Calculated properties

DFT-PBE predicts that BaAlGe (P6̄m2) (+1.5% biaxial strain in the (0001) plane) has a lowest optical-branch frequency at the BZ center (negative for an imaginary mode) of 49.49 cm-1.
DFT-PBEsol gives Mg₆WSeO₁₂ (R3̄) a density of 4.732 g/cm^3, a mean nearest-neighbor separation of 1.909 Å, a lattice constant a of 8.503 Å, a cell length c of 10.10 Å and an avg. NN distance at the Se site (6 neighbors) of 1.820 Å.
DFT-PBE gives HoFe₂Ni₂Si₂ (Pnnm) a lattice constant a of 7.135 Å, a b of 7.139 Å and a cell length c of 3.705 Å.
r2SCAN+rVV10 gives a sheet of GaTe a VBM depth below vacuum of 5.56 eV.